Simulation summary

BEEF-vdW run on S1 Te1 Y2 (space group R3m, rhombohedral) finished: lowest optical phonon at the zone centre (negative if imaginary) = 121.0 cm⁻¹
PET-OMat-S (machine-learned potential) run on Mg2Hg3SSe4 (space group R3m) finished: lowest optical phonon at the zone centre (negative if imaginary) = 19.90 cm⁻¹
MACE-MPA-0 (machine-learned potential) run on Mg6PbO8 (space group Fm-3m) finished: lowest optical phonon at the zone centre (negative if imaginary) = 135.2 cm⁻¹
PET-OMat-S (machine-learned potential) run on FeNiSn (space group F-43m) finished: lowest optical phonon at the zone centre (negative if imaginary) = 168.2 cm⁻¹
SevenNet-l3i5 (machine-learned potential) run on B4 C2 Co1 Ir3 La2 (space group C222, orthorhombic) finished: lowest optical phonon at the zone centre (negative if imaginary) = 72.17 cm⁻¹
PET-OMat-S (machine-learned potential) run on Co4 Ni3 Pt1 (space group P3m1, trigonal) finished: lowest optical phonon at the zone centre (negative if imaginary) = 44.03 cm⁻¹
HSE06+D3(BJ) run on Ca6SO2F6 (space group P-31m) finished: lowest optical phonon at the zone centre (negative if imaginary) = 81.52 cm⁻¹
MACE-MPA-0 (machine-learned potential) run on Au6 Sb1 Ta1 (space group P4/mmm, tetragonal) finished: lowest optical phonon at the zone centre (negative if imaginary) = 18.48 cm⁻¹